r2SCAN+rVV10 run on Tl (0001) on top of SnS (100) finished: minimum interfacial distance = 3.32 Å, dipole-induced potential shift at the interface = -0.05 eV
r2SCAN+rVV10 run on Cu3Au (111) in contact with HfO2 (101) (tetragonal zirconia structure) (remark: this method failed a lab check: a work of adhesion's change between two substrates) finished: interfacial work of separation = 0.80 J m-2, adhesion energy Wad (capped at twice the metal's surface energy) = 0.80 J m-2, angle of contact = 120 °
r2SCAN+rVV10 run on WSSe monolayer (S side down)/RuAl (110) finished: energy per unit area to separate the interface into unrelaxed slabs = 1.319 J m-2, interface distance d = 2.369 Å, work function Φ of the contact = 4.837 eV, vacuum level shift on adding the 2D layer = -0.852 eV
r2SCAN+rVV10 with HSE06 band edges run on Tm (10-10)/Cu2CdSiSe4 (110) Schottky contact (remark: this method failed a lab check: a barrier's change between two metals on one substrate; 4f levels left out) finished: n-type SBH = 0.20 eV, p-type SBH = 1.38 eV
r2SCAN with HSE06 band edges run on K on top of AlN (0001) (remark: this method failed its lab check) finished: n-type SBH = 1.63 eV, p-type SBH = 3.98 eV
r2SCAN+rVV10 with HSE06 band edges run on Mg2Si (111) covered by PrNbO4 (010) (remark: 4f levels left out) finished: valence band step from Mg2Si to PrNbO4 = -4.74 eV, conduction band step from Mg2Si to PrNbO4 = -0.04 eV
r2SCAN+rVV10 run on MnAs (10-10) on top of PtO2 (010) finished: minimum interfacial distance = 1.89 Å, dipole-induced potential shift at the interface = -2.38 eV
r2SCAN+rVV10 run on IrO2 (100) on top of Ag2GeO3 (011) finished: minimum interfacial distance = 1.99 Å, dipole-induced potential shift at the interface = 1.06 eV
r2SCAN+rVV10 run on YOF (0001) on top of YPO4 (110) finished: interfacial work of separation = 0.90 J m-2, minimum interfacial distance = 2.13 Å, dipole-induced potential shift at the interface = -0.79 eV
r2SCAN+rVV10 run on P42/mnm MgF2(100) on Im-3m Mo(110) (remark: an idealized interface; this method failed its lab check) finished: inverse areal capacitance of the interface with ions held fixed = 0.5 m²/F, EOT adder in the frozen-ion approximation = 0.2 Å
r2SCAN with hybrid band edges run on a-Nb0.8Ba0.2O2.2/WS2 monolayer interface (remark: a learned potential made the glass; this method failed its lab check) finished: conduction-edge offset (Nb0.8Ba0.2O2.2 relative to WS2) = 0.543 eV, valence-edge offset (hole barrier) = 2.809 eV
r2SCAN+rVV10 run on Dy (10-10) on top of Y2O3 (110) (remark: this method failed a lab check: work of separation) finished: interfacial work of separation = 2.14 J m-2